DFT results

Formula  Symmetry  Theory  Average volume per atom [A^3/atom]
Al₅CaPt₂  Immm, #71  r2SCAN meta-GGA  18.2